1. atomic F adsorbed on hydroxylated monoclinic HfO2(001) (bridging OH: 7.6 nm⁻²), surface concentration 0.95E14 cm-2: r2SCAN+rVV10 (remark: a bond of the surface opens) d_min(F_ads-Hf_surf) 2.10 Å